{"formula": "alpha-Al2O3", "sg": "R-3c", "case": "N on O's site next to interstitial Cu, charge +1, spin 1/2, about C1 symmetry, nucleus: O with 4 Al at 1.91 to 2.08 Å and 1 Cu at 1.96 Å, 1.96 Å from the atom with the most spin", "xc": "r2SCAN on HSE06 geometries", "remark": "in a test radical the isotropic part was over 25% off the all-electron value", "isotropic ¹⁷O HFCC [MHz]": -31.8, "¹⁷O dipolar hyperfine coupling T (A∥ = a_iso + 2T) [MHz]": -11.1}